* cleavage of the Hf–O bond by aqueous OH⁻ in the Hf(OH)3-OHf(OH)3 cluster model of HfO2, 3 further explicit waters, etchant at 1 mol/L, hydrolysis: PBE0-D3(BJ)/SMD//B3LYP-D4 (remark: this method missed its lab check; the metal has fewer neighbors than in many solids, so may react far more easily than its film; the metal may hold too few waters; ωB97M-V's barriers on metals are below measured ones; forms with a further bridge, which can be much lower, were left out) activation free energy at 25 °C (largest rise from the reactants or any earlier minimum) 48.6 kJ/mol, decadic logarithm of the Eyring–Polanyi rate per bond in s⁻¹ at 25 °C with etchant at 1 mol dm⁻³ 4.3
* Si–Si bond cleavage in the SiGe cluster model Si(GeH3)2(OH)-SiH3 by F⁻ in aqueous solution, 3 further explicit waters, etchant at 1 mol/L, associative path: PBE0-D3(BJ)/SMD//B3LYP-D4 (remark: this method missed its lab check) activation free energy at 25 °C (largest rise from the reactants or any earlier minimum) 76.7 kJ/mol, decadic logarithm of the Eyring–Polanyi rate per bond in s⁻¹ at 25 °C with etchant at 1 mol dm⁻³ -0.6
* Si–O bond cleavage in SiH(OSiH3)2–OSiH3 (hydrogen silsesquioxane cluster model) by F⁻ in aqueous solution, 3 further explicit waters, etchant at 1 mol/L, associative path: PBE0-D3(BJ)/SMD//B3LYP-D4 (remark: this method missed its lab check) activation free energy at 25 °C (largest rise from the reactants or any earlier minimum) 71.3 kJ/mol, decadic logarithm of the Eyring–Polanyi rate per bond in s⁻¹ at 25 °C with etchant at 1 mol dm⁻³ 0.3
* aqueous cleavage of the Si-Br bond of Si(SiH3)3-Br (a cluster model of silicon after a halogen's etch) by HO2⁻ (keeping its O-O bond), 3 further explicit waters, etchant at 1 mol/L, an alternative to the lowest path found, associative path: ωB97M-V/SMD//B3LYP-D4 (remark: this method missed its lab check; rough, as a constrained structure stands in for a saddle) activation free energy at 25 °C (largest rise from the reactants or any earlier minimum) 34.1 kJ/mol
* the aqueous cleavage of the Si-N bond of Si(CH3)3-NHSiH3 (a cluster model of SiCN) by water (helped by H3PO4), 3 further explicit waters, etchant at 1 mol/L, direct path with no adduct: ωB97M-V/C-PCM//B3LYP-D4 (remark: this method missed its lab check; ωB97M-V's Si-N barriers are far below those from measured etch rates) activation free energy at 25 °C (largest rise from the reactants or any earlier minimum) 63.7 kJ/mol, decadic logarithm of the Eyring–Polanyi rate per bond in s⁻¹ at 25 °C with etchant at 1 mol dm⁻³ 1.6
* aqueous cleavage of the Si-C bond of Si(OH)3-CH2SiH3 (a cluster model of SiC or SiCO) by HF with H3O⁺, 3 further explicit waters, etchant at 1 mol/L, its parts already together, an alternative to the lowest path found, direct path with no adduct: ωB97M-V/C-PCM//B3LYP-D4 (remark: this method missed its lab check) activation free energy at 25 °C (largest rise from the reactants or any earlier minimum) 151.6 kJ/mol
* the aqueous cleavage of the Si-H bond of SiF3-H by water, 3 further explicit waters, in pure water, an alternative to the lowest path found, associative path: PBE0-D3(BJ)/SMD//B3LYP-D4 (remark: this method missed its lab check; rough, as a constrained structure stands in for a saddle) activation free energy at 25 °C (largest rise from the reactants or any earlier minimum) 59.1 kJ/mol
* Al-Sb hydrolysis step in acidic wet etching of AlSb (modeled by the Al(OH)2(H2O)-SbH2 cluster) with aqueous H3O⁺, 3 further explicit waters, etchant at 1 mol/L, hydrolysis: LC-ωPBE-D3(BJ)/SMD//B3LYP-D4 (remark: this method missed its lab check; the metal has fewer neighbors than in many solids, so may react far more easily than its film; the metal may hold too few waters; ωB97M-V's barriers on metals are below measured ones) activation free energy at 25 °C (largest rise from the reactants or any earlier minimum) 45.1 kJ/mol, decadic logarithm of the Eyring–Polanyi rate per bond in s⁻¹ at 25 °C with etchant at 1 mol dm⁻³ 4.9
* Si-O hydrolysis step in acidic wet etching of SiO2 (modeled by the Si(OSiH3)(OH)2-OSiH3 cluster) with aqueous H3O⁺, 3 further explicit waters, etchant at 1 mol/L, an alternative to the lowest path found, associative path: LC-ωPBE-D3(BJ)/SMD//B3LYP-D4 (remark: this method missed its lab check; probably too high, as the hydronium must stay beside the bond) activation free energy at 25 °C (largest rise from the reactants or any earlier minimum) 87.8 kJ/mol
* the aqueous cleavage of the B-F bond of [B(OH)3-F]⁻ by water (helped by HF), 3 further explicit waters, etchant at 1 mol/L, a second alternative to the lowest path found, dissociative path: ωB97M-V/SMD//B3LYP-D4 (remark: this method missed its lab check) activation free energy at 25 °C (largest rise from the reactants or any earlier minimum) 37.4 kJ/mol
* aqueous-phase Si–N bond breaking by HF in silicon nitride modeled by the SiF3-N(SiH3)2 cluster, 3 further explicit waters, etchant at 1 mol/L, associative path: LC-ωPBE-D3(BJ)/SMD//B3LYP-D4 (remark: this method missed its lab check; ωB97M-V's Si-N barriers are far below those from measured etch rates) activation free energy at 25 °C (largest rise from the reactants or any earlier minimum) 35.6 kJ/mol, decadic logarithm of the Eyring–Polanyi rate per bond in s⁻¹ at 25 °C with etchant at 1 mol dm⁻³ 6.6
* Si-O acid hydrolysis step in wet etching of Al silicate with aqueous H3O⁺ (cluster model Si(OH)3-OAl(OH)2(H2O)), 3 further explicit waters, etchant at 1 mol/L, associative path: ωB97M-V/SMD//B3LYP-D4 (remark: this method missed its lab check; the metal has fewer neighbors than in many solids, so may react far more easily than its film; the metal may hold too few waters; forms with a further bridge, which can be much lower, were left out) activation free energy at 25 °C (largest rise from the reactants or any earlier minimum) 76.7 kJ/mol, decadic logarithm of the Eyring–Polanyi rate per bond in s⁻¹ at 25 °C with etchant at 1 mol dm⁻³ -0.6
* aq. HO2⁻ oxidation of Si(OH)3-GeH3 (Si-Ge bond, cluster model for SiGe), 3 further explicit waters, etchant at 1 mol/L, multistep oxidation: PBE0-D3(BJ)/SMD//B3LYP-D4 (remark: this method missed its lab check; ωB97M-V's barriers for Ge and SiGe are far above those from measured etch rates) activation free energy at 25 °C (largest rise from the reactants or any earlier minimum) 45.4 kJ/mol, decadic logarithm of the Eyring–Polanyi rate per bond in s⁻¹ at 25 °C with etchant at 1 mol dm⁻³ 4.8
* low-k OSG hydrolysis in water with HF assisting (cluster Si(OSiH3)2(CH3)-OSiH3, Si-O bond broken), 3 further explicit waters, etchant at 1 mol/L, an alternative to the lowest path found, associative path: r2SCAN-D4/SMD//B3LYP-D4 (remark: this method missed its lab check) activation free energy at 25 °C (largest rise from the reactants or any earlier minimum) 94.2 kJ/mol
* Si–Si bond oxidation in SiHF2-SiH3 (Si cluster model) by aqueous HO2⁻, 3 further explicit waters, etchant at 1 mol/L, a second alternative to the lowest path found, multistep oxidation: LC-ωPBE-D3(BJ)/SMD//B3LYP-D4 (remark: this method missed its lab check; rough, as a constrained structure stands in for a saddle) activation free energy at 25 °C (largest rise from the reactants or any earlier minimum) 75.0 kJ/mol
* reaction in which HF2⁻, accompanied by NH4⁺, splits the Si–N bond of the silicon nitride model fragment SiF3-NHSiH3 in an aqueous medium, 3 further explicit waters, etchant at 1 mol/L, its parts already together, associative path: LC-ωPBE-D3(BJ)/SMD//B3LYP-D4 (remark: this method missed its lab check; rough, as its top isn't a saddle; ωB97M-V's Si-N barriers are far below those from measured etch rates) activation free energy at 25 °C (largest rise from the reactants or any earlier minimum) 38.0 kJ/mol, log10 of the Eyring rate constant per bond (s⁻¹) at 25 °C and 1 M preassociated etchant 6.1
* aqueous-phase hydrolytic cleavage of the Si–F bond of SiH3-F with H3O⁺ as the acid, 3 further explicit waters, etchant at 1 mol/L, associative path: LC-ωPBE-D3(BJ)/SMD//B3LYP-D4 (remark: this method missed its lab check; probably too high, as the hydronium must stay beside the bond) activation free energy at 25 °C (largest rise from the reactants or any earlier minimum) 69.6 kJ/mol, decadic logarithm of the Eyring–Polanyi rate per bond in s⁻¹ at 25 °C with etchant at 1 mol dm⁻³ 0.6
* aqueous oxidation of the Si-Si bond of SiH2(OH)-Si(SiH3)(GeH3)2 (a cluster model of SiGe) by HO2⁻, 3 further explicit waters, etchant at 1 mol/L, multistep oxidation: ωB97M-V/SMD//B3LYP-D4 (remark: this method missed its lab check) activation free energy at 25 °C (largest rise from the reactants or any earlier minimum) 27.9 kJ/mol, decadic logarithm of the Eyring–Polanyi rate per bond in s⁻¹ at 25 °C with etchant at 1 mol dm⁻³ 7.9, dilute-limit log k at 25 °C (k = second-order Eyring rate constant per bond in M⁻¹ s⁻¹) 8.9
* aqueous cleavage of the Si-N bond of Si(OPO(OH)2)(OH)2-NHSiH3 (a cluster model of nitride in phosphoric acid) by water, 3 further explicit waters, in pure water, associative path: LC-ωPBE-D3(BJ)/SMD//B3LYP-D4 (remark: this method missed its lab check; ωB97M-V's Si-N barriers are far below those from measured etch rates) activation free energy at 25 °C (largest rise from the reactants or any earlier minimum) 35.3 kJ/mol, common logarithm of the transition-state theory (TST) rate per bond per second in pure water at 25 °C 6.6
* the aqueous cleavage of the Si-O bond of Si(OSiH3)2(OCH3)-OSiH3 (a cluster model of SiO2) by HF, 3 further explicit waters, etchant at 1 mol/L, associative path: ωB97M-V/SMD//B3LYP-D4 (remark: this method missed its lab check) activation free energy at 25 °C (largest rise from the reactants or any earlier minimum) 65.6 kJ/mol, decadic logarithm of the Eyring–Polanyi rate per bond in s⁻¹ at 25 °C with etchant at 1 mol dm⁻³ 1.3, dilute-limit log k at 25 °C (k = second-order Eyring rate constant per bond in M⁻¹ s⁻¹) 1.3
* the aqueous cleavage of the Si-H bond of Si(OH)F2-H by HF, 3 further explicit waters, etchant at 1 mol/L, associative path: PBE0-D3(BJ)/SMD//B3LYP-D4 (remark: this method missed its lab check) activation free energy at 25 °C (largest rise from the reactants or any earlier minimum) 57.2 kJ/mol, decadic logarithm of the Eyring–Polanyi rate per bond in s⁻¹ at 25 °C with etchant at 1 mol dm⁻³ 2.8
* Ti(OH)3-NH2 + HF2⁻ reaction in water (Ti–N cleavage, cluster model of an oxidized Ti nitride surface), 3 further explicit waters, etchant at 1 mol/L, a path on which the metal first binds the new group: ωB97M-V/SMD//B3LYP-D4 (remark: this method missed its lab check; the metal has fewer neighbors than in many solids, so may react far more easily than its film; the metal may hold too few waters; ωB97M-V's barriers on metals are below measured ones) activation free energy at 25 °C (largest rise from the reactants or any earlier minimum) 26.0 kJ/mol, decadic logarithm of the Eyring–Polanyi rate per bond in s⁻¹ at 25 °C with etchant at 1 mol dm⁻³ 8.2
* aqueous cleavage of the Si-O bond of Si(CH3)-O at a corner of the cage Si4O6, whose other corners bear H (a cluster model of a low-k organosilicate) by HF with H3O⁺, 3 further explicit waters, etchant at 1 mol/L, its parts already together, associative path: ωB97M-V/SMD//B3LYP-D4 (remark: this method missed its lab check) activation free energy at 25 °C (largest rise from the reactants or any earlier minimum) 75.0 kJ/mol, log10 of the Eyring rate constant per bond (s⁻¹) at 25 °C and 1 M preassociated etchant -0.3
* aqueous cleavage of the Si-O bond of SiF3-OSiH3 (a cluster model of SiO2) by water (helped by NH4⁺), 3 further explicit waters, etchant at 1 mol/L, associative path: ωB97M-V/SMD//B3LYP-D4 (remark: this method missed its lab check) activation free energy at 25 °C (largest rise from the reactants or any earlier minimum) 42.0 kJ/mol, decadic logarithm of the Eyring–Polanyi rate per bond in s⁻¹ at 25 °C with etchant at 1 mol dm⁻³ 5.4, dilute-limit log k at 25 °C (k = second-order Eyring rate constant per bond in M⁻¹ s⁻¹) 5.4